First-principles data

HfTiNi6 [P-6m2] by r2SCAN meta-GGA => calculated density 10.00 g cm⁻³, formation energy ΔE_cp relative to the most competing phases 28 meV per atom, E_coh 5.32 eV per atom, total DOS at the Fermi energy 0.28 per eV per atom
LiMnIrH6 [#216] by r2SCAN meta-GGA => calculated density 6.00 g cm⁻³, formation energy ΔE_cp relative to the most competing phases -69 meV per atom, E_coh 3.23 eV per atom
NaVCl3 [Pnnm] by DFT (PBE) => calculated density 2.38 g cm⁻³, formation energy ΔE_cp relative to the most competing phases 77 meV per atom, E_coh 3.55 eV per atom
CoPd [Pnma] by DFT (PBE) => calculated density 10.29 g cm⁻³, formation energy ΔE_cp relative to the most competing phases 61 meV per atom, E_coh 4.31 eV per atom, total DOS at the Fermi energy 1.11 per eV per atom
Ni3TaSe4 [#215] by r2SCAN+rVV10 => calculated density 6.84 g cm⁻³, E_coh 4.71 eV per atom, total DOS at the Fermi energy 0.32 per eV per atom
Na3InV2O8 [#12] by r2SCAN meta-GGA => calculated density 3.71 g cm⁻³, formation energy ΔE_cp relative to the most competing phases -27 meV per atom, E_coh 5.06 eV per atom
skutterudite CoSb3 by r2SCAN meta-GGA => calculated density 7.59 g cm⁻³, formation energy ΔE_cp relative to the most competing phases -74 meV per atom, E_coh 3.23 eV per atom; vs lab value: density = 7.64 g/cm³ (skutterudite)
LiEuO2 [P21/c] by r2SCAN meta-GGA => calculated density 5.75 g cm⁻³, formation energy ΔE_cp relative to the most competing phases 28 meV per atom, E_coh 5.04 eV per atom
K2AgCuSe2 [P-4m2] by r2SCAN meta-GGA => calculated density 4.59 g cm⁻³, formation energy ΔE_cp relative to the most competing phases 85 meV per atom, E_coh 2.98 eV per atom
HB2O2 [#122] by DFT (PBE) => calculated density 0.56 g cm⁻³, formation energy ΔE_cp relative to the most competing phases 143 meV per atom, E_coh 5.66 eV per atom
Ca2PN3 [Cmce] by r2SCAN+rVV10 => calculated density 3.41 g cm⁻³, formation energy ΔE_cp relative to the most competing phases -238 meV per atom, E_coh 5.12 eV per atom
Cs2PdBr4F2 [#139] by r2SCAN+rVV10 => calculated density 4.49 g cm⁻³, formation energy ΔE_cp relative to the most competing phases 66 meV per atom, E_coh 3.05 eV per atom
Cr2VMoO8 [Imm2] by r2SCAN+U => calculated density 5.12 g cm⁻³, formation energy ΔE_cp relative to the most competing phases 41 meV per atom
Ba2MnTcO6 [#58] by r2SCAN+U => calculated density 6.05 g cm⁻³
BiRhSe [#198] by r2SCAN meta-GGA => calculated density 10.19 g cm⁻³, formation energy ΔE_cp relative to the most competing phases -103 meV per atom, E_coh 3.89 eV per atom; vs lab value: density = 10.47 g/cm³ (pyrite type, 298 K, ordered, X-ray density)
Li3Sn [#225] by r2SCAN meta-GGA => calculated density 3.27 g cm⁻³, formation energy ΔE_cp relative to the most competing phases 16 meV per atom, E_coh 2.41 eV per atom, total DOS at the Fermi energy 0.32 per eV per atom
Ni7B2C [#36] by r2SCAN meta-GGA => calculated density 8.27 g cm⁻³, formation energy ΔE_cp relative to the most competing phases 77 meV per atom, E_coh 5.37 eV per atom, total DOS at the Fermi energy 0.51 per eV per atom
Sr3MnTc2O8 [Pmc21] by r2SCAN+U => calculated density 5.68 g cm⁻³, formation energy ΔE_cp relative to the most competing phases 23 meV per atom
NaBF4 [I-4] by DFT (PBE) => calculated density 1.36 g cm⁻³, E_coh 4.92 eV per atom; vs lab value: NaBF4 (orthorhombic, Cmcm): density = 2.47 g/cm³ (293 K)
NaScF4 [P3] by r2SCAN meta-GGA => calculated density 3.79 g cm⁻³, E_coh 5.25 eV per atom
La2ScAl3 [#194] by r2SCAN meta-GGA => calculated density 4.57 g cm⁻³, E_coh 4.24 eV per atom, total DOS at the Fermi energy 0.568 per eV per atom
RbMnF5 [#15] by r2SCAN+U => calculated density 3.63 g cm⁻³, formation energy ΔE_cp relative to the most competing phases 42 meV per atom
AgPdF3 [I4/mcm] by r2SCAN meta-GGA => calculated density 6.41 g cm⁻³, formation energy ΔE_cp relative to the most competing phases 19 meV per atom, E_coh 3.23 eV per atom
TaVCN [#160] by r2SCAN meta-GGA => calculated density 10.72 g cm⁻³, E_coh 7.14 eV per atom, total DOS at the Fermi energy 0.426 per eV per atom
LiCr3O8 [#12] by r2SCAN meta-GGA => calculated density 3.45 g cm⁻³, formation energy ΔE_cp relative to the most competing phases -23 meV per atom, E_coh 4.92 eV per atom
HgSi2S5 [#82] by DFT (PBE) => calculated density 1.91 g cm⁻³, formation energy ΔE_cp relative to the most competing phases 13 meV per atom, E_coh 3.61 eV per atom
MnPtO4 [#43] by r2SCAN+U => calculated density 8.68 g cm⁻³, formation energy ΔE_cp relative to the most competing phases 14 meV per atom
NaGeH3 [#160] by r2SCAN meta-GGA => calculated density 2.18 g cm⁻³, E_coh 2.45 eV per atom
NaCu2InI6 [#12] by r2SCAN+rVV10 => calculated density 5.13 g cm⁻³, formation energy ΔE_cp relative to the most competing phases 39 meV per atom, E_coh 2.64 eV per atom
Cs3PbBr5 [#15] by r2SCAN+rVV10 => calculated density 4.47 g cm⁻³, formation energy ΔE_cp relative to the most competing phases 8 meV per atom, E_coh 3.15 eV per atom
ZrSb [#194], no spin by r2SCAN meta-GGA => calculated density 6.92 g cm⁻³, E_coh 4.91 eV per atom, total DOS at the Fermi energy 0.655 per eV per atom
GaAlSb2 [#115] by r2SCAN meta-GGA => calculated density 4.84 g cm⁻³, formation energy ΔE_cp relative to the most competing phases 4 meV per atom, E_coh 3.13 eV per atom